RPBE//rev-vdW-DF2 predicts that the reaction CH3OH* → CH3O* + H* on Ru(0001) precovered with 1.3 (Cp) per nm² (1.59 nm² cell) (remark: not checked against measurements) has a ΔrE for separately adsorbed species of -0.46 eV. r²SCAN predicts that an O atom (bonded to 1 Ga and 2 Zn; 2.95 Å from the defect) at an O vacancy holding one H (charge +1; as H on metal; the missing O was bonded to 2 Ga and 2 Zn; nearest metals Ga at 1.8 Å, Ga at 1.9 Å, Zn at 2.5 Å, Zn at 2.7 Å and Zn at 3.3 Å) in amorphous In-Ga-Zn oxide (In:Ga:Zn = 1:1:4) (remark: not checked against measurements; a learned potential made the glass; includes a lasting rearrangement of the glass; without the cell's charged background, about 0.2 eV higher per unit of positive charge; with the core hole its sign may differ) has an initial-state O 1s binding energy relative to the average for oxygen in the defect-free film of 0.10 eV and an initial-state O 1s core-level binding energy shift relative to the same atom in the defect-free structure of -0.02 eV.